Calculated properties

Calculations on YAlF6 (Fm-3m) (+3% biaxial strain in the (001) plane) with DFT (LDA) yield a calculated smallest direct gap of 6.968 eV.

Calculations on Mo2 Si3 Ti1 (Amm2, #38) (-0.75% [010] uniaxial strain) with DFT-HSE06 yield a lowest optical phonon at the zone centre (negative if imaginary) of 120.6 cm⁻¹.